{"formula": "monoclinic hafnium oxide", "case": "Ca-S pair (CaHf–SO), charge +1, spin 1/2, on the O site with 3 Hf at a mean 2.08 Å, about C1 symmetry, nucleus: S with 1 O at 1.64 Å, 2 Hf at 2.50 to 2.60 Å and 1 Ca at 2.68 Å, part of the defect and with the most spin", "xc": "hybrid DFT (HSE06)", "remark": "this charge is never the stable one", "N↑ − N↓ in the atom's Voronoi cell [electrons]": 0.478, "integrated s spin density inside the atomic PAW sphere [electrons]": 0.040, "spin-up minus spin-down p occupation in the atom's PAW sphere [electrons]": 0.297, "d-orbital spin population in the atom's PAW sphere [electrons]": 0.009}
{"formula": "β-Si3N4(0001) surface terminated with 6.0 NH2 and 6.0 NH per nm²", "case": "band of the scissor of NH2 bonded to Ru and Si (one mode per cell) at the reacting site after the step Ru(dmbd)(CO)3 → Ru(dmbd)(CO)2* + CO (dmbd = 2,3-dimethylbutadiene), simulation cell of 1.5 nm²", "xc": "DFT (PBEsol)", "remark": "not checked against measurements; the product may have lower forms", "out-of-plane IR intensity per cell [km/mol]": 1.4}